Simulation summary

cubic Y$_{2}$O$_{3}$ in Ia-3, #206, zirconium incorporated on the yttrium sublattice neighboring aluminum incorporated on the yttrium sublattice, q = +2, point group C1
functional: DFT (r2SCAN)
average distance between the defect Al atom and 4 neighboring O atoms: 1.852 Å
total magnetic moment (spin contribution): 1 Bohr magnetons

beta-Ga$_{2}$O$_{3}$ in C2/m, #12, aluminum incorporated on the gallium sublattice, 0 charge state, 6-fold coordinated Ga site, Cs symmetry
functional: HSE06 at r2SCAN's lattice
average distance between the defect Al atom and 4 neighboring O atoms: 1.902 Å

zinc oxide ZnO, magnesium incorporated on the zinc sublattice neighboring aluminum incorporated on the zinc sublattice, Cs geometry, charge q = +1
functional: PBEsol at r2SCAN's lattice
average distance between the defect Al atom and 4 neighboring O atoms: 1.802 Å
average distance between the defect Mg atom and 4 neighboring O atoms: 1.977 Å